{"formula": "HfZr₂PdNi₃Sb₄", "sg": "Pm, #6", "case": "using the HfZr₂PdNi₃As₄ cell parameters", "xc": "DFT-r2SCAN", "density of states within about 0.4 eV of the Fermi level [states/eV per atom]": 0.375}